CrBr2Cl, isolated sheet by SevenNet-l3i5 (machine-learned potential) (remark: doubtful: the cell and its end members may not have kept one structure) -> energy of mixing from CrCl3 and CrBr3 as such sheets 7.246 meV/atom
Si (space group C2/m), (001) surface, 11.0 Å film, hydrogen-capped by DFT-PBEsol -> distance between the film's outermost nuclei other than H 10.22 Å, shortest distance between two atoms other than H 2.313 Å
InAlGaAs3 (space group #20), (110) facet, 16.5 Å film by DFT-PBE (remark: doubtful: it includes the strain energy of another functional's geometry) -> surface energy 1.0 J/m2
lanthanum yttrium oxide (LaYO3) (space group #12) by DFT-PBEsol -> volume 15 Å³/atom
ZrCuSi2 (space group #129), (100) facet, 5.5 Å film by DFT-PBEsol -> work function 4.3 eV
orthorhombic iron ditelluride by DFT-PBE (remark: doubtful: it includes the strain energy of another functional's geometry) -> formation energy -0.1 eV/atom; vs measured: formation enthalpy -17.3 kcal/mol (ε, 298 K)
WSSe (space group #156) by rev-vdW-DF2 -> lattice constant a 3.234 Å, lattice constant c 25.50 Å
cubic Laves phase MgCu2, neutral magnesium vacancy defect (Vac_Mg), 24-atom cell by DFT-PBE -> density of states within about 0.4 eV of the Fermi level 0.360 states/eV per atom
NaGdO2 (space group I41/amd), (001) surface, 5.3 Å film by DFT-PBE -> mean distance to the nearest neighbour 2.281 Å, distance between the film's outermost nuclei 3.039 Å, shortest distance between two atoms 2.207 Å
IrCoGeSi (space group #4), (001) facet, 9.6 Å film by DFT-r2SCAN -> density of states within about 0.2 eV of the Fermi level 0.712 states/eV per atom
NbNiSi (space group #216) by DFT-PBE -> formation energy -0.4 eV/atom
CuInGeSe4 (space group #82), neutral copper antisite on the indium site (Cu_In), 35-atom cell, from the pure elements by DFT (LDA) (remark: doubtful: it includes the strain energy of another functional's geometry) -> formation energy 2.2 eV